Calculated properties

Measurements on BaTiO3 (perovskite, P4mm) find a band gap of 3.3 eV (approximate). G0W0 from r²SCAN gives rhombohedral barium metatitanate (gap: G0W0, wavelength: 589, thickness: 500) a calculated target G0W0 bandgap for the scissors-shifted spectrum of 4.08 eV.